Calculations on Pca2₁ Hf0.25Zr0.75O2 with 12.5% La on cation sites, compensated by vacancies on 3.12% of O sites (cell and ions relaxed to zero stress, single Zr21Hf7La4O62 SQS cell) with r²SCAN+rVV10 (remark: the polar phase is strongly distorted) yield a cell volume per cation of 35.02 Å^3 and an average polar anion displacement relative to the fluorite structure of 0.179 Å.
With r²SCAN+rVV10, we obtain for the band of the C-C stretch of CH3 bonded to C (the lower in wavenumber of 2 such; one mode per cell) at the reacting site after the step AsH2C(CH3)3(g) → AsHC(CH3)3* + H* (at two bonded surface atoms (bare Al and bare As)) on bare AlAs(110) (computational cell 1.4 nm² in area) (remark: the product may have lower forms) an average length of the stretching bonds of 1.524 Å and a Cartesian force constant of the bonded pair projected onto the bond axis of 17.4 eV/Å².